Crystal  System  Theory  Remark  Reaction free energy at 25 °C [kJ/mol]
reaction of H2O with Si(OH)(OSiH3)(NHSiH3)2 in water to give SiH3(OH) and Si(OH)2(NHSiH3)2  1 molar in pure water, molecules treated as undissociated, explicit solvent omitted  ωB97M-V/C-PCM//B3LYP-D4  checked against only a few measurements  7.7